{"formula": "O vacancy with added F near the interface of SiO₂ on the polar faces of 4H-SiC", "case": "5.0 Å into the amorphous SiO2 from interface 1, the Si face, (0001), of 4H-SiC against SiO2", "xc": "DFT (r2SCAN)", "remark": "one site in one model; not checked against measurements", "energy released on binding a free F atom, with the defect in charge state +1 both before and after [eV]": 7.57, "energy released on binding a free F atom, with the defect in charge state 0 both before and after [eV]": 4.76, "BE vs. free F atom (E_F at 4H-SiC VB edge, positive = bound) [eV]": 6.63, "binding energy relative to an isolated F atom with the Fermi level at midgap of 4H-SiC (positive = bound) [eV]": 5.33, "E_bind(F) (isolated-atom reference, exothermic positive, E_F = E_CBM of 4H-SiC) [eV]": 4.76}
{"formula": "diamond-cubic Ge", "case": "substitutional sulfur impurity adjacent to a substitutional sulfur impurity, at the measured lattice, charge +2, atom: S with 3 Ge at 2.38 to 2.39 Å, part of the defect", "xc": "HSE06 ΔSCF on r2SCAN geometries", "remark": "such values missed their lab check, which had only other elements; one k-point can split like atoms by about 0.3 eV", "S 2p XPS chemical shift vs. S on the Ge site (q = 0) [eV]": 0.55}
{"formula": "the transition state of the gas-phase ligand exchange Ta(N(CH3)2)5 + SiH2Cl2 → Ta(N(CH3)2)4Cl + SiH2ClN(CH3)2", "case": "singlet path, step 2 of 2", "xc": "ωB97X-D3(BJ)", "Ta-N bond length (bond that breaks during the reaction) [angstrom]": 2.36, "Mayer bond order of the Ta–N bond broken in the reaction": 0.35, "Si-Cl bond length (bond that breaks during the reaction) [angstrom]": 2.32, "Mayer bond order of the Si–Cl bond broken in the reaction": 0.65, "distance between the Ta and Cl atoms that become bonded in the reaction [angstrom]": 2.58, "bond order (Mayer) of the Ta–Cl bond formed on going from reactants to products": 0.56}
{"formula": "half-monolayer (2×1) phase of O in triply coordinated sites on Mo(110)", "case": "Cl atom (bonded to 3 Mo of the surface) of reacted TaCl5 (split into Cl4Ta (on Mo and O) and Cl (on Mo)), coverage 0.89 per nm²", "xc": "r2SCAN ΔSCF on r2SCAN+rVV10 geometries", "remark": "not checked against measurements; other products may be lower", "ΔE_B(Cl 2p3/2) + Φ(adsorbate-free surface), relative to the average over 5 Cl bonded to Ta in gaseous TaCl₅ [eV]": -1.99, "initial-state part of the Cl 2p3/2 shift (relative to Cl bonded to Ta in gaseous TaCl5, a mean over 5 such atoms, after adding the adsorbate-free surface's work function) [eV]": 0.57, "final-state (screening) part of the Cl 2p3/2 shift (relative to Cl bonded to Ta in gaseous TaCl5, a mean over 5 such atoms, after adding the adsorbate-free surface's work function) [eV]": -2.56}
{"formula": "monoclinic HfO₂", "sg": "P2₁/c, No. 14", "case": "lutetium atom occupying a hafnium lattice site, charge +1, spin 1, about C1 symmetry, nucleus: Lu with 7 O at 2.15 to 2.35 Å, part of the defect, 2.35 Å from the atom with the most spin", "xc": "hybrid DFT (HSE06)", "remark": "a lower, rearranged state exists; the isotropic part lacks core polarization", "A_iso(¹⁷⁵Lu) [MHz]": -19.6, "anisotropic ¹⁷⁵Lu hyperfine constant b (A∥ = a + 2b) [MHz]": 2.37}
{"formula": "amorphous In-Ga-Zn oxide (In:Ga:Zn = 2:1:3)", "case": "O atom (bonded to 3 In and 1 Zn at 1.98 to 2.27 Å), defect-free, quenched sample 5", "xc": "HSE06 on r2SCAN geometries", "remark": "such values missed their lab check; a learned potential made the glass", "¹⁷O quadrupole coupling constant (C_Q) [MHz]": -2.67}
{"formula": "HCOOH(a) → COOH(a) + H(a) on Ru(0001) precovered with 1.3 1,5-COD/nm²", "case": "1.59 nm² cell, cod: 1,5-cyclooctadiene", "xc": "r2SCAN+rVV10//rev-vdW-DF2", "remark": "not checked against measurements", "ΔE of reaction with adsorbates at infinite separation [eV]": -1.12}
{"formula": "amorphous 10:1:1 indium-gallium-zinc oxide", "case": "In atom (bonded to 6 O; 2.29 Å from the defect) at an O vacancy (charge +2; the missing O was bonded to 4 In; nearest metals In at 2.0 Å, In at 2.2 Å, In at 2.3 Å, In at 2.3 Å and Ga at 3.4 Å)", "xc": "HSE06 on r2SCAN geometries", "remark": "such values missed their lab check, which had only other elements; a learned potential made the glass", "C_Q(¹¹⁵In) [MHz]": -144}